r2SCAN predicts that Y3Mg2Au3Sn (Amm2) has an interband imaginary permittivity ε″ at 0.5 eV of 54, an interband imaginary permittivity ε″ at 0.75 eV of 33, an interband imaginary permittivity ε″ at 1 eV of 29, an interband imaginary permittivity ε″ at 1.25 eV of 28, an interband imaginary permittivity ε″ at 1.5 eV of 29 and an interband imaginary permittivity ε″ at 2 eV of 19.